Relaxed structures from a DFT study of Ce on Mg's site in MgZnO2 (Pmc21)

They can include metastable forms and reference structures, such as a clean host or a free molecule. Learned potentials proposed many of the starting structures, and made any amorphous part.

A periodic cell (CeMg15O32Zn16, charge +2), relaxed in r2SCAN with forces of up to 0.39 eV/Å left:
64
Lattice="-6.5291 5.614 5.1527 -6.5291 5.614 -5.1527 -6.5291 -5.614 5.1527" pbc="T T T"
Mg -6.525 4.553 -2.451
O -8.198 3.727 -1.977
O -4.854 3.726 -1.976
O -9.822 6.513 -1.96
Mg -9.665 0.954 -0.015
Mg -6.526 0.964 -0.007
Mg -3.387 0.953 -0.016
Zn -8.172 3.739 0.002
Zn -4.883 3.737 0.002
Zn -11.365 3.871 -0.029
Mg -13.055 6.544 0.028
Mg -9.784 6.56 0.003
Zn -11.353 9.26 -0.023
Ce -13.05 0.967 0.137
O -6.527 4.736 0.494
O -8.112 1.884 0.619
O -4.939 1.883 0.619
O -11.232 1.969 0.644
O -13.056 4.642 0.606
O -9.758 4.718 0.629
O -11.413 7.432 0.603
O -13.056 10.128 0.684
Mg -6.525 4.611 2.456
Mg -9.784 -0.962 2.566
Mg -3.269 -0.963 2.566
Mg -6.527 -0.949 2.578
Zn -8.125 1.861 2.597
Zn -4.926 1.861 2.596
Mg -16.34 4.672 2.592
Mg -13.055 4.665 2.586
Mg -9.771 4.671 2.591
Zn -14.691 7.468 2.58
Zn -11.421 7.467 2.581
Zn -14.797 1.926 2.692
Zn -11.312 1.924 2.69
O -13.055 0.931 2.954
O -8.15 -1.883 3.16
O -4.903 -1.882 3.16
O -9.758 0.899 3.194
O -6.525 0.9 3.219
O -14.697 3.785 3.179
O -11.413 3.784 3.179
O -8.134 3.762 3.167
O -4.917 3.761 3.168
O -16.348 6.543 3.186
O -13.056 6.533 3.177
O -9.761 6.542 3.186
Mg -13.056 0.981 5.036
Zn -8.219 -1.742 5.123
Zn -8.229 3.643 5.128
Mg -9.799 0.945 5.157
Zn -14.676 3.788 5.164
Zn -11.432 3.787 5.163
O -14.671 1.878 5.669
O -11.44 1.877 5.669
O -16.345 4.711 5.746
O -9.763 4.711 5.746
O -8.349 -3.645 5.797
O -9.826 -0.897 5.783
O -8.169 1.816 5.755
O -13.054 4.716 5.766
Zn -14.74 1.898 7.631
Zn -11.37 1.898 7.631
O -13.055 0.908 8.253

A periodic cell (CeMg15O32Zn16), relaxed in r2SCAN:
64
Lattice="-6.5291 5.614 5.1527 -6.5291 5.614 -5.1527 -6.5291 -5.614 5.1527" pbc="T T T"
Mg -9.793 4.656 -2.569
Mg -6.528 4.568 -2.428
O -8.202 3.719 -1.955
O -4.854 3.719 -1.955
O -9.817 6.51 -1.938
Mg -9.703 0.954 0.006
Mg -6.528 0.954 0.004
Mg -3.353 0.954 0.007
Zn -8.195 3.72 0.02
Zn -4.862 3.72 0.02
Zn -11.389 3.85 0.001
Mg -13.058 6.58 0.033
Mg -9.789 6.566 0.017
Zn -11.376 9.313 -0.009
Ce -13.059 0.965 0.075
O -6.528 4.688 0.498
O -8.118 1.861 0.623
O -4.938 1.862 0.624
O -13.057 4.704 0.626
O -9.765 4.727 0.645
O -11.41 7.456 0.6
O -11.217 1.989 0.682
O -13.055 10.096 0.74
Mg -6.528 4.588 2.454
Mg -9.793 -0.958 2.584
Mg -6.528 -0.954 2.599
Zn -8.143 1.845 2.604
Zn -4.914 1.845 2.605
Mg -16.335 4.664 2.603
Mg -13.057 4.665 2.595
Mg -9.779 4.664 2.605
Zn -14.694 7.468 2.581
Zn -11.422 7.467 2.581
Zn -14.755 1.905 2.688
Zn -11.36 1.907 2.687
O -13.057 0.91 3.089
O -8.159 -1.87 3.172
O -4.897 -1.87 3.172
O -9.769 0.896 3.214
O -6.529 0.899 3.226
O -8.142 3.744 3.16
O -4.913 3.745 3.161
O -14.694 3.785 3.197
O -11.42 3.786 3.197
O -16.334 6.532 3.199
O -13.058 6.534 3.191
O -9.781 6.533 3.2
Mg -13.057 0.96 5.116
Zn -8.207 3.701 5.143
Zn -8.196 -1.764 5.154
Mg -9.797 0.953 5.17
Zn -14.676 3.775 5.18
Zn -11.438 3.774 5.18
O -14.684 1.874 5.694
O -11.431 1.873 5.695
O -8.369 -3.624 5.836
O -9.821 -0.886 5.796
O -8.175 1.844 5.753
O -16.324 4.709 5.77
O -13.057 4.714 5.788
O -9.789 4.709 5.769
Zn -14.734 1.89 7.668
Zn -11.381 1.89 7.668
O -13.058 0.877 8.14

A periodic cell (CeMg15O32Zn16, charge +1, atomic moments summing to 0.9 μB), relaxed in r2SCAN:
64
Lattice="-6.5291 5.614 5.1527 -6.5291 5.614 -5.1527 -6.5291 -5.614 5.1527" pbc="T T T"
Mg -6.521 4.562 -2.459
O -8.198 3.724 -1.978
O -4.844 3.724 -1.979
O -9.816 6.514 -1.969
Mg -9.681 0.971 -0.016
Mg -6.519 0.956 -0.02
Mg -3.354 0.968 -0.015
Zn -8.177 3.728 -0.002
Zn -4.865 3.723 -0.003
Zn -11.354 3.851 -0.024
Mg -13.051 6.551 0.012
Mg -9.775 6.566 -0.013
Zn -11.375 9.271 -0.015
Ce -13.049 0.971 0.069
O -6.519 4.708 0.464
O -8.098 1.871 0.606
O -4.938 1.868 0.606
O -13.051 4.657 0.584
O -9.743 4.734 0.623
O -11.404 7.421 0.59
O -11.179 2.008 0.665
O -13.049 10.063 0.715
Mg -6.52 4.613 2.426
Mg -9.783 -0.958 2.555
Mg -6.521 -0.951 2.577
Mg -3.26 -0.958 2.556
Zn -8.133 1.864 2.583
Zn -4.912 1.863 2.583
Mg -13.05 4.667 2.561
Mg -9.762 4.675 2.582
Zn -14.69 7.471 2.567
Zn -11.416 7.47 2.566
Zn -14.77 1.925 2.665
Zn -11.328 1.928 2.66
O -13.049 0.926 3.018
O -8.151 -1.876 3.147
O -4.893 -1.876 3.15
O -9.756 0.9 3.183
O -6.522 0.906 3.203
O -14.689 3.8 3.173
O -11.409 3.801 3.172
O -8.127 3.763 3.156
O -4.913 3.761 3.159
O -16.343 6.544 3.178
O -13.052 6.533 3.164
O -9.761 6.546 3.177
Zn -8.22 -1.765 5.126
Mg -9.796 0.95 5.139
Mg -13.049 0.977 5.065
Zn -8.189 3.655 5.134
Zn -14.674 3.794 5.152
Zn -11.418 3.791 5.151
O -14.677 1.891 5.648
O -11.422 1.89 5.648
O -8.169 1.806 5.743
O -16.34 4.715 5.735
O -9.753 4.713 5.736
O -8.386 -3.608 5.823
O -9.828 -0.882 5.775
O -13.046 4.713 5.764
Zn -14.724 1.893 7.62
Zn -11.381 1.893 7.62
Mg -9.808 -0.941 7.735
O -13.052 0.904 8.106

A periodic cell (CeMg39O80Zn40, charge +2), relaxed in r2SCAN with forces of up to 0.13 eV/Å left:
160
Lattice="13.0582 0 0 6.5291 5.614 -10.3053 6.5291 11.228 5.1527" pbc="T T T"
Mg 9.812 4.63 -7.728
Mg 13.059 4.643 -7.742
Mg 16.305 4.629 -7.729
Zn 11.465 7.491 -7.716
Zn 14.66 7.49 -7.715
Mg 9.819 10.297 -7.731
Mg 13.059 10.281 -7.735
Mg 16.296 10.299 -7.73
Mg 19.587 10.292 -7.714
Mg 6.529 4.52 -7.607
Zn 8.279 7.521 -7.594
Zn 17.842 7.523 -7.592
O 6.53 6.514 -7.356
O 17.944 9.392 -7.152
O 21.229 9.391 -7.153
O 9.836 6.497 -7.113
O 13.061 6.505 -7.117
O 16.286 6.496 -7.113
O 11.43 9.366 -7.143
O 14.687 9.366 -7.142
O 13.055 12.151 -7.121
O 16.31 12.161 -7.126
O 19.583 12.159 -7.141
O 22.857 12.16 -7.127
Mg 6.529 6.552 -5.25
Zn 11.439 3.736 -5.181
Zn 14.679 3.732 -5.182
Mg 13.056 12.15 -5.152
Mg 16.331 12.152 -5.157
Mg 19.585 12.193 -5.168
Mg 22.84 12.151 -5.158
Zn 14.776 14.859 -5.178
Zn 24.395 14.859 -5.181
Zn 17.958 14.967 -5.161
Zn 21.211 14.968 -5.162
Zn 4.863 3.706 -5.138
Zn 8.196 3.707 -5.136
Mg 9.826 6.54 -5.133
Mg 13.059 6.549 -5.147
Mg 16.292 6.538 -5.133
Zn 11.433 9.343 -5.15
Zn 14.678 9.345 -5.149
Zn 8.161 9.364 -5.142
Zn 17.947 9.365 -5.141
O 8.155 7.447 -4.656
O 17.962 7.448 -4.655
O 6.529 4.685 -4.644
O 11.437 7.463 -4.56
O 14.681 7.463 -4.56
O 9.795 10.286 -4.56
O 16.317 10.288 -4.559
O 19.585 10.312 -4.582
O 11.417 13.039 -4.56
O 14.696 13.038 -4.558
O 17.947 13.091 -4.587
O 21.225 13.091 -4.588
O 16.295 15.94 -4.553
O 19.585 15.927 -4.562
O 22.877 15.94 -4.554
O 9.813 4.669 -4.545
O 13.06 4.672 -4.547
O 16.305 4.667 -4.545
O 13.056 10.291 -4.541
O 13.056 15.745 -4.475
Zn 11.357 1.888 -2.654
Zn 14.755 1.888 -2.653
Zn 4.91 1.858 -2.59
Zn 8.149 1.855 -2.592
Mg 13.058 4.646 -2.584
Mg 6.529 4.651 -2.641
Mg 9.791 4.651 -2.579
Mg 16.324 4.651 -2.579
Zn 8.151 7.463 -2.64
Zn 11.435 7.476 -2.574
Zn 14.676 7.477 -2.574
Zn 17.96 7.463 -2.638
Mg 9.799 10.244 -2.591
Mg 16.316 10.245 -2.59
Mg 13.058 10.253 -2.571
Mg 19.587 10.258 -2.607
Zn 11.413 13.047 -2.572
Zn 14.7 13.049 -2.569
Zn 17.956 13.074 -2.602
Zn 21.218 13.074 -2.604
O 4.904 3.742 -2.013
O 8.154 3.74 -2.015
O 11.431 3.724 -1.974
O 14.685 3.723 -1.973
O 6.527 6.516 -2.023
O 9.784 6.526 -2.002
O 13.056 6.503 -1.96
O 16.328 6.526 -2.002
O 8.158 9.337 -2.04
O 17.957 9.338 -2.039
O 11.426 9.351 -1.985
O 14.689 9.352 -1.984
O 9.779 12.114 -1.992
O 13.057 12.13 -1.972
O 16.336 12.115 -1.992
O 19.587 12.127 -2.013
O 11.385 14.935 -1.978
O 14.731 14.936 -1.977
O 17.966 14.955 -2.007
O 21.209 14.954 -2.008
Zn 8.168 9.353 -0.055
Zn 17.952 9.353 -0.055
Mg 19.588 12.174 -0.055
Mg 3.391 0.947 -0.018
Mg 9.668 0.947 -0.018
Mg 6.531 0.955 -0.008
Zn 4.933 3.761 -0.018
Zn 8.134 3.762 -0.02
Zn 11.365 3.882 -0.012
Zn 14.757 3.879 -0.011
Mg 6.53 6.58 -0.043
Mg 9.771 6.608 -0.026
Mg 13.059 6.574 0.01
Mg 16.346 6.607 -0.026
Zn 11.431 9.352 0.003
Zn 14.693 9.351 0.004
Mg 9.793 12.157 -0.031
Mg 13.059 12.16 -0.002
Mg 16.326 12.159 -0.031
Ce 13.064 0.963 0.164
O 19.589 10.309 0.545
O 4.941 1.889 0.599
O 8.12 1.89 0.6
O 1.811 1.956 0.644
O 11.249 1.957 0.644
O 3.313 4.739 0.599
O 6.533 4.724 0.598
O 9.75 4.74 0.599
O 13.06 4.659 0.605
O 8.144 7.493 0.577
O 11.419 7.462 0.582
O 14.699 7.462 0.583
O 17.973 7.493 0.576
O 9.784 10.297 0.59
O 13.061 10.295 0.606
O 16.337 10.299 0.591
O 11.419 13.058 0.584
O 14.7 13.058 0.583
O 17.96 13.072 0.559
O 21.216 13.069 0.56
Mg 6.528 10.207 2.481
Zn 4.9 7.471 2.557
Zn 8.149 7.475 2.56
Zn 11.413 7.49 2.572
Zn 14.693 7.489 2.573
Mg 9.788 10.263 2.554
Mg 13.057 10.258 2.574
Mg 16.326 10.261 2.554
O 19.585 12.123 3.147
O 8.147 9.378 3.171
O 11.414 9.374 3.164
O 14.7 9.374 3.164
O 17.967 9.376 3.169
O 9.782 12.137 3.183
O 13.059 12.132 3.178
O 16.334 12.135 3.184

A periodic cell (CeMg39O80Zn40, charge +1, atomic moments summing to 0.9 μB), relaxed in r2SCAN:
160
Lattice="13.0582 0 0 6.5291 5.614 -10.3053 6.5291 11.228 5.1527" pbc="T T T"
Mg 9.797 4.647 -7.732
Mg 16.32 4.645 -7.733
Mg 13.059 4.654 -7.746
Zn 11.449 7.493 -7.722
Zn 14.67 7.488 -7.72
Mg 9.809 10.293 -7.734
Mg 13.058 10.278 -7.736
Mg 16.304 10.29 -7.735
Mg 19.585 10.289 -7.723
Mg 6.529 4.543 -7.622
Zn 8.253 7.527 -7.635
Zn 17.867 7.523 -7.632
O 6.531 6.518 -7.284
O 9.828 6.51 -7.107
O 13.058 6.515 -7.12
O 16.29 6.506 -7.106
O 11.427 9.37 -7.143
O 14.687 9.367 -7.143
O 17.949 9.398 -7.135
O 21.223 9.4 -7.135
O 13.054 12.15 -7.125
O 16.312 12.157 -7.13
O 19.582 12.159 -7.138
O 22.854 12.159 -7.129
Zn 11.431 3.756 -5.188
Zn 14.692 3.755 -5.187
Mg 6.53 6.555 -5.238
Mg 13.059 6.561 -5.152
Zn 11.429 9.347 -5.151
Zn 14.683 9.347 -5.151
Mg 22.836 12.15 -5.16
Mg 13.058 12.151 -5.153
Mg 16.336 12.151 -5.161
Mg 19.586 12.19 -5.163
Zn 14.745 14.868 -5.168
Zn 24.43 14.863 -5.169
Zn 17.953 14.968 -5.162
Zn 21.218 14.968 -5.162
Zn 4.869 3.722 -5.127
Zn 8.188 3.724 -5.127
Mg 9.81 6.555 -5.137
Mg 16.307 6.554 -5.135
Zn 8.154 9.361 -5.139
Zn 17.954 9.361 -5.139
O 6.529 4.692 -4.606
O 13.061 4.684 -4.554
O 8.148 7.453 -4.624
O 11.432 7.466 -4.562
O 14.686 7.466 -4.562
O 17.97 7.453 -4.623
O 9.792 10.288 -4.561
O 16.32 10.29 -4.561
O 19.584 10.315 -4.564
O 11.411 13.024 -4.561
O 14.704 13.028 -4.561
O 17.949 13.091 -4.584
O 21.223 13.09 -4.583
O 16.299 15.938 -4.561
O 19.586 15.923 -4.566
O 22.875 15.935 -4.562
O 9.808 4.686 -4.539
O 16.312 4.686 -4.537
O 13.057 10.29 -4.544
O 13.057 15.664 -4.446
Zn 11.373 1.886 -2.675
Zn 14.745 1.886 -2.672
Zn 4.907 1.865 -2.583
Zn 8.155 1.866 -2.583
Mg 13.058 4.649 -2.586
Mg 6.528 4.654 -2.614
Mg 9.794 4.656 -2.575
Mg 16.322 4.656 -2.573
Zn 8.152 7.464 -2.622
Zn 11.432 7.478 -2.577
Zn 14.68 7.479 -2.577
Zn 17.964 7.465 -2.621
Mg 9.801 10.248 -2.595
Mg 16.315 10.249 -2.596
Mg 13.058 10.256 -2.574
Mg 19.587 10.268 -2.592
Zn 11.418 13.058 -2.576
Zn 14.697 13.06 -2.575
Zn 17.953 13.085 -2.595
Zn 21.222 13.085 -2.594
O 4.899 3.747 -2.002
O 8.158 3.748 -2.004
O 11.429 3.728 -1.986
O 14.687 3.729 -1.985
O 6.529 6.52 -2.002
O 9.787 6.53 -1.993
O 13.057 6.511 -1.969
O 16.328 6.531 -1.993
O 8.163 9.344 -2.038
O 17.953 9.345 -2.039
O 11.428 9.355 -1.985
O 14.689 9.355 -1.985
O 9.784 12.116 -1.995
O 13.058 12.131 -1.97
O 16.331 12.118 -1.996
O 19.587 12.141 -2.004
O 11.39 14.938 -1.963
O 14.727 14.94 -1.963
O 17.959 14.972 -2.018
O 21.216 14.972 -2.018
Zn 8.177 9.354 -0.058
Zn 17.942 9.357 -0.061
Mg 3.38 0.963 -0.009
Mg 6.53 0.95 -0.012
Mg 9.68 0.961 -0.009
Zn 4.919 3.76 -0.005
Zn 8.141 3.76 -0.008
Zn 11.365 3.85 -0.01
Zn 14.755 3.854 -0.01
Mg 6.529 6.583 -0.026
Mg 9.778 6.608 -0.019
Mg 13.058 6.574 0.001
Mg 16.339 6.611 -0.02
Zn 11.432 9.357 0.002
Zn 14.692 9.358 0.002
Mg 9.803 12.165 -0.035
Mg 13.06 12.171 0
Mg 16.316 12.168 -0.036
Mg 19.589 12.188 -0.036
Ce 13.062 0.96 0.074
O 19.589 10.298 0.504
O 17.943 13.093 0.524
O 21.235 13.092 0.526
O 4.951 1.885 0.595
O 8.11 1.884 0.596
O 6.53 4.723 0.6
O 9.749 4.75 0.598
O 13.059 4.676 0.599
O 3.312 4.752 0.599
O 8.15 7.495 0.579
O 11.425 7.472 0.583
O 14.692 7.473 0.584
O 17.967 7.498 0.579
O 9.788 10.305 0.592
O 13.061 10.303 0.605
O 16.332 10.308 0.593
O 11.423 13.069 0.589
O 14.696 13.07 0.589
O 1.866 1.998 0.671
O 11.194 1.994 0.673
Mg 6.529 10.207 2.444
Zn 4.897 7.477 2.564
Zn 8.151 7.478 2.565
Zn 11.414 7.489 2.573
Zn 14.691 7.489 2.574
Mg 9.786 10.271 2.56
Mg 13.058 10.264 2.574
Mg 16.33 10.27 2.561
O 19.588 12.124 2.961
O 8.145 9.379 3.161
O 11.415 9.375 3.158
O 14.701 9.375 3.158
O 17.971 9.378 3.161
O 9.785 12.145 3.182
O 13.059 12.138 3.173
O 16.334 12.145 3.183

A periodic cell (CeMg15O32Zn16, charge +2), relaxed in HSE06 with forces of up to 0.40 eV/Å left:
64
Lattice="-6.5291 5.614 5.1527 -6.5291 5.614 -5.1527 -6.5291 -5.614 5.1527" pbc="T T T"
Mg -6.526 4.558 -2.453
O -8.194 3.725 -1.979
O -4.857 3.725 -1.979
O -9.817 6.521 -1.959
Mg -9.678 0.955 -0.013
Mg -6.526 0.963 -0.005
Mg -3.372 0.956 -0.012
Zn -8.171 3.737 0
Zn -4.88 3.736 0
Zn -11.368 3.868 -0.032
Mg -13.055 6.545 0.026
Mg -9.784 6.556 0.007
Zn -11.35 9.26 -0.026
Ce -13.063 0.972 0.148
O -6.526 4.73 0.5
O -11.277 1.946 0.628
O -8.119 1.882 0.614
O -4.933 1.881 0.614
O -13.055 4.643 0.603
O -9.761 4.711 0.625
O -11.413 7.437 0.603
O -13.056 10.164 0.673
Mg -6.526 4.616 2.462
Mg -9.787 -0.955 2.567
Mg -3.265 -0.955 2.567
Mg -6.526 -0.944 2.579
Zn -8.126 1.86 2.591
Zn -4.925 1.86 2.591
Mg -13.055 4.667 2.584
Mg -9.771 4.672 2.589
Zn -14.69 7.463 2.581
Zn -11.42 7.463 2.581
Zn -14.79 1.924 2.686
Zn -11.321 1.924 2.688
O -13.055 0.931 2.957
O -8.152 -1.88 3.157
O -4.901 -1.881 3.157
O -9.763 0.908 3.193
O -6.526 0.907 3.215
O -14.697 3.781 3.18
O -11.414 3.781 3.179
O -8.134 3.761 3.167
O -4.917 3.761 3.167
O -16.348 6.542 3.186
O -13.055 6.535 3.177
O -9.762 6.542 3.186
Mg -13.055 0.975 5.044
Zn -8.213 -1.749 5.121
Zn -8.233 3.646 5.127
Mg -9.797 0.943 5.159
Zn -14.678 3.787 5.164
Zn -11.432 3.787 5.163
O -14.67 1.877 5.676
O -11.441 1.877 5.675
O -16.347 4.711 5.746
O -9.764 4.711 5.746
O -8.303 -3.668 5.782
O -9.819 -0.902 5.777
O -8.168 1.823 5.755
O -13.055 4.712 5.765
Zn -14.743 1.899 7.639
Zn -11.368 1.899 7.638
Mg -9.809 -0.942 7.741
O -13.055 0.909 8.298

A periodic cell (CeMg15O32Zn16, charge +1, net moment 1 μB), relaxed in HSE06:
64
Lattice="-6.5291 5.614 5.1527 -6.5291 5.614 -5.1527 -6.5291 -5.614 5.1527" pbc="T T T"
Mg -6.52 4.569 -2.462
O -8.193 3.721 -1.983
O -4.846 3.721 -1.983
O -9.816 6.517 -1.972
Mg -9.681 0.968 -0.011
Mg -6.522 0.956 -0.02
Mg -3.365 0.972 -0.01
Zn -8.172 3.729 -0.01
Zn -4.87 3.731 -0.01
Zn -11.348 3.846 -0.024
Mg -13.049 6.547 0.014
Mg -9.775 6.565 -0.015
Zn -11.377 9.269 -0.017
Ce -13.052 0.965 0.059
O -6.521 4.713 0.468
O -8.102 1.874 0.606
O -4.945 1.876 0.606
O -13.049 4.652 0.583
O -9.739 4.733 0.623
O -11.403 7.421 0.592
O -11.188 1.999 0.668
O -13.048 10.069 0.708
Mg -6.521 4.611 2.428
Mg -9.783 -0.956 2.556
Mg -6.519 -0.951 2.58
Mg -3.255 -0.955 2.554
Zn -8.127 1.86 2.583
Zn -4.915 1.861 2.584
Mg -13.05 4.662 2.561
Mg -9.761 4.675 2.587
Zn -14.687 7.466 2.568
Zn -11.41 7.465 2.568
Zn -14.768 1.924 2.661
Zn -11.333 1.921 2.663
O -13.051 0.93 3.021
O -4.888 -1.873 3.15
O -8.15 -1.874 3.151
O -9.754 0.903 3.182
O -6.521 0.904 3.205
O -14.692 3.799 3.172
O -11.407 3.797 3.172
O -8.126 3.758 3.158
O -4.915 3.758 3.157
O -16.342 6.547 3.181
O -13.048 6.53 3.163
O -9.755 6.545 3.183
Zn -8.223 -1.765 5.13
Mg -13.05 0.982 5.068
Mg -9.794 0.953 5.139
Zn -8.191 3.654 5.137
Zn -14.678 3.793 5.148
Zn -11.42 3.794 5.148
O -8.166 1.807 5.745
O -14.68 1.892 5.651
O -11.42 1.894 5.651
O -16.341 4.714 5.736
O -9.756 4.716 5.733
O -8.386 -3.612 5.817
O -9.832 -0.879 5.776
O -13.05 4.714 5.764
Zn -14.721 1.895 7.62
Zn -11.377 1.896 7.62
Mg -9.81 -0.938 7.74
O -13.048 0.904 8.103

A periodic cell (CeMg15O32Zn16), relaxed in HSE06:
64
Lattice="-6.5291 5.614 5.1527 -6.5291 5.614 -5.1527 -6.5291 -5.614 5.1527" pbc="T T T"
Mg -9.787 4.66 -2.568
Mg -6.528 4.585 -2.425
O -8.196 3.721 -1.954
O -4.861 3.721 -1.954
O -9.817 6.515 -1.938
Mg -9.709 0.946 0.003
Mg -3.348 0.946 0.003
Mg -6.528 0.953 0.004
Zn -8.19 3.726 0.02
Zn -4.866 3.726 0.02
Zn -11.396 3.838 0
Mg -13.057 6.582 0.025
Mg -9.793 6.566 0.019
Zn -11.376 9.317 -0.005
Ce -13.059 0.959 0.055
O -6.528 4.688 0.515
O -8.124 1.862 0.618
O -4.932 1.863 0.618
O -13.057 4.712 0.622
O -9.77 4.722 0.64
O -11.414 7.461 0.601
O -11.232 1.976 0.684
O -13.056 10.11 0.74
Mg -6.528 4.585 2.469
Mg -9.798 -0.954 2.585
Mg -6.528 -0.955 2.599
Zn -8.146 1.845 2.598
Zn -4.91 1.844 2.598
Mg -16.334 4.665 2.604
Mg -13.057 4.665 2.592
Mg -9.78 4.665 2.604
Zn -14.689 7.469 2.581
Zn -11.427 7.469 2.581
Zn -14.749 1.901 2.69
Zn -11.366 1.901 2.69
O -13.058 0.916 3.117
O -8.164 -1.865 3.169
O -4.892 -1.865 3.17
O -9.769 0.901 3.214
O -6.528 0.904 3.216
O -8.148 3.738 3.162
O -4.909 3.738 3.162
O -14.694 3.783 3.196
O -11.42 3.783 3.196
O -16.324 6.535 3.192
O -13.058 6.534 3.189
O -9.791 6.535 3.192
Mg -13.057 0.962 5.137
Zn -8.208 3.704 5.148
Zn -8.189 -1.775 5.152
Mg -9.793 0.953 5.171
Zn -14.676 3.773 5.176
Zn -11.438 3.773 5.176
O -14.69 1.875 5.7
O -11.425 1.875 5.701
O -8.354 -3.636 5.837
O -9.815 -0.891 5.792
O -8.172 1.847 5.753
O -16.317 4.702 5.771
O -13.057 4.712 5.785
O -9.797 4.703 5.771
Zn -14.74 1.891 7.671
Zn -11.376 1.891 7.671
O -13.058 0.881 8.134

A periodic cell (CeMg15O32Zn16, net moment 2 μB), relaxed in HSE06:
64
Lattice="-6.5291 5.614 5.1527 -6.5291 5.614 -5.1527 -6.5291 -5.614 5.1527" pbc="T T T"
Mg -9.795 4.655 -2.569
Mg -6.527 4.568 -2.437
O -8.202 3.717 -1.96
O -4.852 3.716 -1.958
O -9.825 6.511 -1.945
Mg -9.691 0.967 0.019
Mg -6.529 0.952 0.008
Mg -3.367 0.97 0.021
Zn -8.183 3.727 0.014
Zn -4.874 3.727 0.015
Zn -11.356 3.845 0.006
Mg -13.057 6.541 0.038
Mg -9.784 6.561 0.01
Zn -11.386 9.268 0.013
Ce -13.06 0.962 0.069
O -6.529 4.702 0.489
O -8.108 1.872 0.63
O -4.951 1.873 0.631
O -13.057 4.651 0.615
O -9.746 4.732 0.649
O -11.412 7.418 0.615
O -11.207 1.994 0.688
O -13.054 10.079 0.734
Mg -6.529 4.603 2.445
Mg -9.788 -0.961 2.585
Mg -6.527 -0.955 2.602
Zn -8.138 1.856 2.609
Zn -4.92 1.857 2.61
Mg -16.348 4.671 2.609
Mg -13.057 4.662 2.591
Mg -9.768 4.67 2.609
Zn -14.696 7.458 2.593
Zn -11.417 7.458 2.593
Zn -14.769 1.914 2.688
Zn -11.349 1.911 2.686
O -13.06 0.92 3.064
O -8.154 -1.883 3.18
O -4.899 -1.881 3.178
O -9.762 0.896 3.208
O -6.529 0.899 3.229
O -14.701 3.795 3.195
O -11.414 3.792 3.193
O -8.132 3.756 3.184
O -4.925 3.757 3.184
O -16.353 6.539 3.212
O -13.057 6.527 3.193
O -9.762 6.538 3.213
Mg -13.058 0.974 5.106
Zn -8.23 -1.765 5.161
Mg -9.801 0.949 5.162
Zn -8.195 3.654 5.165
Zn -14.689 3.795 5.172
Zn -11.423 3.796 5.171
O -14.69 1.892 5.671
O -11.425 1.893 5.67
O -8.383 -3.614 5.843
O -9.841 -0.88 5.802
O -8.173 1.805 5.768
O -16.353 4.715 5.766
O -13.056 4.712 5.789
O -9.758 4.717 5.764
Zn -14.733 1.89 7.64
Zn -11.381 1.892 7.639
O -13.056 0.896 8.114

A periodic cell (CeMg15O32Zn16, charge +2), relaxed in DD-RSH-CAM with forces of up to 0.23 eV/Å left:
64
Lattice="-6.5291 5.614 5.1527 -6.5291 5.614 -5.1527 -6.5291 -5.614 5.1527" pbc="T T T"
Mg -6.525 4.566 -2.46
O -8.19 3.736 -1.98
O -4.861 3.735 -1.98
O -9.817 6.522 -1.958
Mg -9.681 0.949 -0.013
Mg -3.372 0.949 -0.013
Mg -6.526 0.957 -0.003
Zn -8.169 3.735 0.001
Zn -4.884 3.735 0.002
Zn -11.368 3.864 -0.028
Mg -13.055 6.542 0.021
Mg -9.785 6.549 0.002
Zn -11.349 9.257 -0.022
Ce -13.049 0.947 0.117
O -6.527 4.726 0.515
O -11.29 1.932 0.627
O -8.123 1.872 0.609
O -4.93 1.872 0.609
O -13.056 4.646 0.603
O -9.761 4.712 0.627
O -11.412 7.429 0.6
O -13.056 10.175 0.671
Mg -6.526 4.618 2.47
Mg -9.79 -0.948 2.567
Mg -6.527 -0.939 2.577
Mg -3.263 -0.948 2.567
Zn -8.129 1.861 2.59
Zn -4.924 1.86 2.59
Mg -13.055 4.677 2.581
Mg -9.771 4.681 2.588
Zn -14.688 7.467 2.584
Zn -11.423 7.467 2.584
Zn -14.785 1.926 2.695
Zn -11.326 1.926 2.695
O -13.056 0.93 2.969
O -8.154 -1.872 3.156
O -4.899 -1.871 3.156
O -9.764 0.908 3.196
O -6.526 0.907 3.215
O -14.698 3.791 3.174
O -11.413 3.79 3.175
O -8.137 3.766 3.166
O -4.915 3.765 3.166
O -16.347 6.545 3.189
O -13.055 6.535 3.182
O -9.763 6.545 3.189
Zn -8.214 -1.751 5.125
Mg -13.055 0.965 5.06
Zn -8.233 3.641 5.13
Mg -9.796 0.934 5.156
Zn -14.677 3.787 5.16
Zn -11.433 3.787 5.161
O -14.674 1.872 5.669
O -11.436 1.871 5.67
O -16.345 4.71 5.749
O -9.764 4.711 5.75
O -8.289 -3.685 5.778
O -9.82 -0.904 5.78
O -8.169 1.814 5.753
O -13.055 4.712 5.768
Zn -14.748 1.906 7.634
Zn -11.363 1.906 7.635
Mg -9.811 -0.932 7.741
O -13.056 0.912 8.301
